* amorphous Al2O3 with 7.2 OH per nm², reaction AlMe2(OiPr) → AlC5H13O(H)* (in which the surface's O-H bond parts, with what it took from the surface in brackets; AlMe2(OiPr) = isopropoxodimethylaluminium), 1.11 nm² cell, gas at 10 Pa: transition-state theory on HSE06-D3(BJ)//r2SCAN+rVV10 (remark: r2SCAN+rVV10 missed its lab check on sticking probabilities; includes a surface proton's move; no saddle was found; one patch of a glass that a learned potential made; the product can fall back, so it assumes a further step that takes 1 s; the slab has a lower form) log10 of the net rate per site in s⁻¹, ignoring competing reactions (150 °C) 1.0, log10 of the net rate per site in s⁻¹, ignoring competing reactions (250 °C) 0.9, log10 of the net rate per site in s⁻¹, ignoring competing reactions (350 °C) 0.9, log10 of the net rate per site in s⁻¹, ignoring competing reactions (450 °C) 0.7
* reaction Co(CH3CH(CH2)CH3)(tmeda)Cl* → Co(tmeda)Cl* + CH3CH(CH2)CH3* on Al/Co-terminated CoAl(110), tmeda: tetramethylethylenediamine: rev-vdW-DF2 (remark: the barrier may be far too high, as the path may not begin at the reactant's lowest pose) Co-C distance in the transition state (breaking bond) 2.94 Å, magnitude of the transition state's imaginary frequency (rigid slab) 104 cm-1, net Bader charge on the adsorbate in the transition state -0.99 e, zero-point correction to the forward barrier 0.03 eV